First-principles data

Li3CoO4 (Cmmm)
functional: SevenNet-l3i5 (machine-learned potential)
remark: not the ground state
volume: 8.3 Å³ per atom

Ti2NbGe2Si4 (C222)
functional: HSEsol
volume: 14.3 Å³ per atom